DFT results

- monoclinic InAl4As2Sb3 (Cm): LMBJ (remark: doubtful) hole effective mass m_h* harmonically averaged over directions 0.246 m₀